DFT results

When IrWO4 (space group I41md, No. 109) is calculated with optB86b-vdW (remark: doubtful: it includes the strain energy of another functional's geometry), the ΔE_mix vs. P42/mnm IrO2 and P42/mnm WO2 is 14.63 meV/atom.